Formula & Space group & System & Method & Computed direct gap E_g,dir [eV] \\
\hline
InAlPSb & R3m & on the lattice of InAlAsSb & HISS & 0.551 \\